compound	space group	functional	volume [Å3/atom]
Rh2FeSn	Fm-3m	r2SCAN	15